First-principles data

Ga₅AlN₆ [P31m, No. 157], (10-10) slab, film thickness 4.8 Å
functional: MACE-MPA-0 (machine-learned potential)
surface energy: 1.6 J/m2